First-principles data

crystal & symmetry & theory & remark & result \\
\hline
Fe5Ge2Si & Fmmm & r2SCAN & not the ground state & magnetization M 0.00 μ_B/atom \\
Co4LaNb & F-43m, No. 216 & WC & doubtful: it includes the strain energy of another functional's geometry & ΔE_f 0.09 eV atom⁻¹ \\